Simulation summary

With HSE, we obtain for a vacancy on the O sublattice adjacent to a vacancy on the O sublattice in hexagonal lanthanum(III) oxide (P3̄m1, no. 164) (charge -3, spin 3/2, on the O site with 4 La at a mean 2.39 Å and the O site with 4 La at a mean 2.39 Å, about C2h symmetry, nucleus: O with 4 La at 2.35 to 2.45 Å, 4.59 Å from the atom with the most spin, mean of 2 alike) (remark: the ground state is unsure; the sign means little, as η is near 1) an electric quadrupole interaction constant eQV_zz/h of O-17 of -0.66 MHz and a quadrupolar asymmetry parameter η_Q of 0.91.
Calculations on gaseous WCp2H2 (name: bis(cyclopentadienyl)dihydridotungsten) with ωB97X-D3(BJ) yield a Hirshfeld charge on W of 0.17 e, a Hirshfeld fragment charge of each Cp of 0.01 e and a stockholder (Hirshfeld) charge on each H atom attached solely to the central W of -0.10 e.
Calculations on IrB (Cmcm) with RPBE//rev-vdW-DF2 (remark: not checked against measurements) yield a formation energy per atom of -0.23 eV/atom.
With scalar-relativistic r2SCAN, we obtain for the isolated neutral Cu–Ru diatomic system (lowest electronic state found, positive if the Ru end is positive) a μ(R = 1.3 Å) of 2.68 D, a μ(R = 1.4 Å) of 2.27 D, a μ(R = 1.5 Å) of 1.82 D, a μ(R = 1.6 Å) of 1.32 D, a μ(R = 1.8 Å) of 1.01 D and a μ(R = 2 Å) of 0.82 D.
Calculations on a PKA on the O sublattice of hafnium dioxide (HfO₂) (monoclinic baddeleyite structure, axes a < b < c, β = 99°, bonded to 3 Hf, 192-atom cell at 0 K, kicked about 3° off the line of one of its bonds, towards that neighbour, 3° from pointing at a bonded neighbour, 68° from the c axis, on a line that passes 0.1 Å from the Hf atom 2.0 Å ahead) with r2SCAN molecular dynamics (remark: the pseudopotentials are a few % off in the closest collision) yield a maximum displacement of the primary knock-on atom after a recoil of 32.6 eV of 1.87 Å and a maximum displacement of the primary knock-on atom after a recoil of 35.7 eV of 2.43 Å.
With ωB97M-V//ωB97X-D3(BJ), we obtain for gaseous GaH2Br (name: bromodihydridogallium) a Br 4p weight in the hole orbital created by vertical ionization of 82 %, a H 1s weight in the hole orbital created by vertical ionization of 16 % and an rms radius of the hole orbital for vertical ionization of 1.7 Å.
With PBE0-D3(BJ), we obtain for the gas-phase reaction NiI2 + NH3 → NiI(NH2) + HI an imaginary frequency of the transition state (absolute value) of 357 cm^-1, a N···H separation in the TS structure for the bond undergoing scission of 1.986 Å, a Ni···I separation in the TS structure for the bond undergoing scission of 2.821 Å, an I···H separation in the TS structure for the nascent bond of 1.662 Å and a Ni···N separation in the TS structure for the nascent bond of 1.815 Å.
Calculations on the gas-phase dissociation dmbd → CH3C(CH2)CCH2 + CH3 (parent molecule: 2,3-dimethyl-1,3-butadiene) with CCSD(T)//ωB97X-D3(BJ) (remark: not checked against measurements) yield a dissociation energy at 0 K of 3.92 eV.
With harmonic transition-state theory on r2SCAN+rVV10//rev-vdW-DF2, we obtain for the reaction AlH(CH3)Br* → Al(CH3)Br* + H* on Al/Sc-terminated Al3Sc(111) (remark: the same calculation in rev-vdW-DF2 missed its lab check on barriers) a 200 °C forward rate constant, log10(k/s⁻¹) of 13.0, a 300 °C forward rate constant, log10(k/s⁻¹) of 13.1, a 400 °C forward rate constant, log10(k/s⁻¹) of 13.1, a log10 of the backward rate constant in site⁻¹ s⁻¹ at 300 °C and unit coverages of 9.4 and a log10 of the reactive sticking probability at 300 °C of 0.0.
With ωB97X-D3(BJ), we obtain for gaseous RhCl⁺ (quartet, cation of: rhodium monochloride) a rhodium–chlorine distance of 2.124 Å.
Calculations on the gas-phase reaction InMe2(NHEt) → InHMe2 + HN=CHMe with ωB97M-V//PBE0-D3(BJ) (remark: not checked against measurements) yield a ΔH‡_298K for a single step of 128.3 kJ mol⁻¹, a single-step barrier height in Gibbs free energy at 298 K and 1 bar of 133 kJ mol⁻¹, a single-step barrier height in Gibbs free energy at 500 K and 1 bar of 135 kJ mol⁻¹ and a single-step barrier height in Gibbs free energy at 700 K and 1 bar of 137 kJ mol⁻¹.
Calculations on the isolated neutral Al–Os diatomic system (lowest electronic state found, relative to the separate atoms) with scalar-relativistic MP2 (remark: not checked against measurements; lacks spin-orbit coupling, which matters here) yield a potential energy of interaction with the atoms 0.9 Å apart of 179.4 eV, a potential energy of interaction with the atoms 1 Å apart of 112.7 eV, a potential energy of interaction with the atoms 1.1 Å apart of 70.94 eV, a potential energy of interaction with the atoms 1.2 Å apart of 45.18 eV, a potential energy of interaction with the atoms 1.3 Å apart of 29.05 eV and a potential energy of interaction with the atoms 1.4 Å apart of 18.47 eV.
With r2SCAN+rVV10, we obtain for a surface Ru atom (bonded to 9 Ru, and to S of the adsorbate; level with the adsorbate-free surface's top heavy atom; one of 2 alike) beside intact adsorbed SF4 on adsorbate-free Ru(0001) (coverage 0.99 per nm²) (remark: at best metastable, as a reacted form is lower) a shortest Ru–Ru bond length of 2.61 Å, a maximum Ru–Ru bond length of 2.72 Å and a substrate–adsorbate bond distance d(Ru–S) of 2.36 Å.
With ωB97X-D3(BJ), we obtain for the protolytic elimination of H₂ from RhH(CO)₄ + CH₃OH to form Rh(CH₃O)(CO)₄ in the gas phase a reaction entropy ΔS_r (298 K, 1 bar) of -30.7 J/(mol K) and a ZPE contribution to the enthalpy of reaction of -21.0 kJ mol⁻¹.
With PBE0-D3(BJ)//ωB97X-D3(BJ), we obtain for the gas-phase abstraction Rh(C2H4)2(acac) + CH3 → Rh(CH3C(O)CHC(CH2)O)(C2H4)2 + CH4 (acac: acetylacetonate) (remark: the same calculation in ωB97M-V missed its lab check on activation energies) an activation enthalpy at 298 K relative to the separated reactants on the doublet surface of 23.5 kJ mol⁻¹.
With RPBE//rev-vdW-DF2, we obtain for SiH₂SiH₂* on tetragonal MoSi₂(110) (Mo/Si termination) (remark: the same calculation in rev-vdW-DF2 missed its lab check) a formation energy relative to SiH₄(g) and H₂(g) of -0.99 eV.
With PBEsol (partly with r2SCAN force constants) + T-matrix and Boltzmann transport, we obtain for a substitutional Hf impurity at the Zn site in zinc(II) oxide (ZnO) (charge +2, no free-carrier scattering, averaged over directions) (remark: the same calculation in r2SCAN missed its lab check on dopants that give free carriers; the defect's scattering is probably a little low; the change in the bonds probably reaches beyond the atoms calculated) a phonon thermal conductivity at room temperature and a defect density of 1 × 10¹⁷ cm⁻³ of 46.3 W/(m K), a lattice component of the thermal conductivity at room temperature with 1 × 10¹⁸ defects per cm³ of 45.4 W/(m K), a lattice heat conductivity for 1 × 10¹⁹ defects per cubic centimeter at room temperature of 40.4 W/(m K), a κ_L at room temperature with 1 × 10²⁰ defects/cm³ of 24.8 W/(m K) and a lattice part of the thermal conductivity at room temperature with 1 × 10²¹ defects per cm³ of 8.64 W/(m K).
Calculations on a substitutional H impurity at the O site in rutile stannic oxide (charge +1, no free-carrier scattering, 1e20 defects/cm³) with PBEsol (partly with r2SCAN force constants) + T-matrix and Boltzmann transport (remark: the same calculation in r2SCAN missed its lab check on dopants that give free carriers; the defect's scattering is probably a little low; rough, as a distortion around the defect is nearly unstable) yield an in-plane (⊥ c) lattice thermal conductivity at room temperature of 22.7 W/(m K) and a lattice thermal conductivity along the c axis at room temperature of 33.7 W/(m K).
With HSE, we obtain for interstitial H near the SiO₂/4H-SiC interfaces on both polar faces (0.3 Å into the amorphous SiO2 from interface 2, the C face, (000-1), of 4H-SiC against SiO2, bonded to 1 C + 1 Si at charge +1, bonded to 1 Si at charge -1) (remark: one site in one model; not converged with the cell's size; its depth differs with its charge; this method missed its lab check; includes rebonding) an optical transition level for charge 0 → -1 above E_V of 4H-SiC of 3.88 eV, an ionic relaxation energy in charge state -1 after a vertical transition from charge state 0 of 1.86 eV and a total mass-weighted displacement, 0/-1 of 13.5 amu^½ Å.
Calculations on the band of the C-H stretch of CH2 bonded to C and N (the higher in wavenumber of 2 such; 2 modes per cell) at the reacting site after the step Si-H* + Hf(NEtMe)4 → Si-Hf(NEtMe)3* + HNEtMe on Si(100)-(2×1) with the dangling bond of each dimer atom saturated by H (1.2 nm² cell) with GGA-PBEsol (remark: the product may have lower forms) yield an average length of the stretching bonds of 1.106 Å.
With r2SCAN+rVV10, we obtain for Si₂H₆ on an otherwise clean Ni(111) surface (coverage 1.20 per nm², intact) (remark: partly dissociated, with a bond stretched by over 18%; at best metastable, as a reacted form is lower in r2SCAN+rVV10) a deformation energy of the substrate of 0.26 eV, a deformation energy of the adsorbate of 3.65 eV, an interaction energy between the deformed adsorbate and the deformed surface of -7.73 eV and a non-local van der Waals contribution to the adsorption energy of -0.53 eV.
With rev-vdW-DF2, we obtain for Rh(CH₂CHCH)(CO)₂ on O-precovered Rh(111) (9.9 O/nm²) (1.01 nm² cell) (remark: this method missed its lab check on clean surfaces; the layer rearranges into a higher form than its reference, and a lower one may exist; the search may have missed a lower arrangement of the layer) a reaction energy to form it from solid rhodium and gaseous CH₄, H₂O and H₂ of 7.25 eV.
With transition-state theory on ωB97M-V//r2SCAN+rVV10, we obtain for MoO2Cl2 adsorbed on a full inhibitor layer of ethanol (bound by EtOH + OH* → C2H5O* + H2O; 4.1 per nm²), less one molecule per cell, on a-TiO₂ with a surface OH coverage of 4.1 per nm² (1.46 nm² cell, gas at 10 Pa) (remark: not checked against measurements; one patch of a glass that a learned potential made; with estimated vibrations) a log10 θ_mol,eq (fractional, non-reactive) at 400 °C of -3.7.
Calculations on the band of the bend of OH bonded to Ge (the higher in wavenumber of 2 such; 2 modes per cell) at the reacting site after the step O-H* + SiMe3(NMe2) → O-SiMe3* + HNMe2 on OH/H-terminated Ge(100)-(2×1) (one of each per dimer, all OH on the same side of the dimer row) (1.3 nm² cell) with GGA-PBEsol (remark: not checked against measurements; the product may have lower forms) yield an infrared intensity per cell for polarization perpendicular to the surface of 68 km/mol.